[PBEsol on HSE06 geometries] GaP, Pt substituting for Ga, charge +1, spin 1, about Cs symmetry, nucleus: P with 4 Ga at 2.35 to 2.36 Å, 5.96 Å from the atom with the most spin, mean of 2 alike (remark: the ground state is unsure; the isotropic part lacks core polarization; in a test radical the isotropic part was over 25% off the all-electron value): isotropic ³¹P hyperfine coupling constant = 16.6 MHz, dipolar ³¹P hyperfine coupling T (A∥ = A_iso + 2T) = 7.58 MHz
[HSE06] zinc-blende InP (space group F-43m), Cd on In's site next to Cd on In's site, charge -1, spin 1/2, about C2v symmetry, nucleus: P with 4 In at 2.56 to 2.57 Å, 8.34 Å from the atom with the most spin, mean of 2 alike (remark: probably depends on the cell's size; the isotropic part lacks core polarization): isotropic ³¹P hyperfine coupling constant = 7.61 MHz, dipolar ³¹P hyperfine coupling T (A∥ = A_iso + 2T) = 10.4 MHz